Calculations on AcOCl (P4/nmm) with r2SCAN+D3(BJ)-ATM yield a mean electronic relative permittivity of 3.770, a long-wavelength refractive index (mean over directions) of 1.942 and a birefringence (extraordinary less ordinary index) of -0.036.
With PBE, we obtain for γ-Ge3N4 (Fd-3m) a mean electronic relative permittivity of 7.135.
With PBEsol, we obtain for half-Heusler TiNiSi (remark: doubtful) a mean electronic relative permittivity of 21.30 and a long-wavelength refractive index (mean over directions) of 4.615.
With PBEsol, we obtain for Zn2PI (P3m1) (remark: doubtful) a mean electronic relative permittivity of 7.496 and a long-wavelength refractive index (mean over directions) of 2.738.
With PBEsol, we obtain for AlGa2BN4 (Amm2) a mean electronic relative permittivity of 5.511 and a long-wavelength refractive index (mean over directions) of 2.348.
With PBEsol, we obtain for potassium tetrabromopalladate(II) (P4/mmm) (remark: doubtful) a mean electronic relative permittivity of 3.195 and a long-wavelength refractive index (mean over directions) of 1.787.
With PBE, we obtain for ordered AlAs0.75P0.25 (P-43m) a mean electronic relative permittivity of 9.161.
With PBEsol, we obtain for SiGe3O8 (C2) a mean electronic relative permittivity of 2.768 and a long-wavelength refractive index (mean over directions) of 1.664.